DFT results

PET-OMAD-S (machine-learned potential) predicts that NbTa3C2 (C2/m) has a cell volume per atom of 14 Å³ per atom.
r²SCAN+SOC predicts that the (100) face of intermetallic Pt$_2$Pd$_4$In (C2/m) (film thickness 8.6 Å) (remark: doubtful: it includes the strain energy of another functional's geometry) has a γ$_{surf}$ of 1.9 J m⁻².
BLYP predicts that the (100) face of intermetallic InAu$_3$Sn (Pmmn) (film thickness 3.7 Å) has a theoretical band gap E$_g$ of 0.0 eV.
PET-OMat-S (machine-learned potential) predicts that the (010) face of intermetallic PrAuAl (Pnma) (film thickness 4.5 Å) has a γ$_{surf}$ of 1.0 J m⁻².